First-principles data

PET-OMat-S (machine-learned potential) predicts that Pt2NbGe2 (space group I4/mmm) has a volume per atom of 17.0 Å^3/atom.
r2SCAN gives Hf3ZrFe4 intermetallic (space group No. 139) (I4/mmm configuration, 50% heteroatomic pairs) a calculated band-gap energy of 0.00 eV.
HSE06 gives Ba4CuNiF12 (barium copper nickel fluoride) (space group No. 12) a magnetic moment of 0.17 μB per atom.
HSE06 predicts that BaGa2B2O7 (space group Cmcm) has a formation energy per atom of -2.50 eV atom⁻¹.
r2SCAN predicts that Al2Ga2PSb3 (space group No. 5) has a formation energy per atom of -0.31 eV atom⁻¹.
HSE06 gives PbS2Te3Zn4 (space group No. 8) (with the lattice vectors of CdZn4S2Te3) an average distance from each atom to its closest neighbor of 2.444 Å and a Pb-site bond length averaged over the 4 nearest neighbours of 2.916 Å.
PBEsol gives Nb2MoNi intermetallic (space group No. 123) an average DOS within approximately ±0.2 eV of the Fermi level of 0.964 states/eV per atom, a Fermi-surface average of vF of 3.207 10⁵ m/s, a Hill-averaged shear modulus GH of 63.24 GPa, an aggregate Young's modulus Y (VRH) of 172.8 GPa, an elastic modulus C11 of 343.3 GPa and an elastic modulus C12 of 175.2 GPa.
HSE06 gives Zr3Ir2PdAl3 intermetallic (space group No. 189) (remark: doubtful: it includes the strain energy of another functional's geometry) a formation energy per atom of -1.05 eV atom⁻¹.
HSE06 predicts that InGa6As7 (indium gallium arsenide) (space group No. 160) (ε_biax = -0.8% in the (0001) plane) has a calculated minimum direct band gap of 0.992 eV.
HSE06+D3 gives CH3Cl (space group Cmc21) (at 3 GPa) a first-shell C bond distance (max.) of 1.085 Å and a relative volume change of -19.28 %.
HSE06 gives PbB2SnO6 (space group R-3) a calculated band-gap energy of 4.98 eV.
r²SCAN+rVV10 predicts that GeMnSe4 (space group No. 12) has a volume per atom of 21.9 Å^3/atom.